DFT results

bare (110) face of tungsten, reaction HfCp(NMe2)3 → Hf(C5H5)(NMe2)2* + NMe2* (HfCp(NMe2)3 = (cyclopentadienyl)tris(dimethylamido)hafnium) at a full inhibitor layer of 1-hexyne (bound by BuCCH → C6H9* + ½ H2; 5.4 per nm²), less one molecule per cell,, 1.48 nm² surface unit cell | optB88-vdW//r²SCAN+rVV10 (remark: not checked against measurements; from a constrained structure, not a true saddle) | energy of the transition state with respect to the separated reactants 5.31 eV | energy barrier with respect to the adsorbed state 6.13 eV | change in transition-state energy on inhibition, inhibited minus uninhibited, most favourable site on each surface 7.54 eV
methyl-functionalized amorphous SiO2 (model of SiOCH) with 2.8 Si-CH3/nm² and 1.4 OH/nm², reaction C-H* + RuO4 → C-(RuO4·H)*, 1.45 nm² surface unit cell | HSE06-D3(BJ)//r²SCAN+rVV10 (remark: r2SCAN+rVV10 missed its lab check on barriers; one patch of a glass that a learned potential made; the slab may have a lower form) | energy of the transition state with respect to the separated reactants 0.60 eV
bare Ru(0001), reaction MoCl5 → MoCl4* + Cl* at a full inhibitor layer of (dimethylamino)trimethylsilane (bound by SiMe3(NMe2) → SiC5H14N* + ½ H2; 1.9 per nm²), 1.57 nm² cell | rev-vdW-DF2//r²SCAN+rVV10 (remark: not checked against measurements; the inhibitors move aside, over an unknown barrier) | energy of the transition state with respect to the separated reactants -4.39 eV | energy barrier with respect to the adsorbed state 0.11 eV | change in transition-state energy on inhibition, inhibited minus uninhibited, most favourable site on each surface 0.69 eV | ΔEr for forming the adsorbed products from the non-interacting reactants -4.74 eV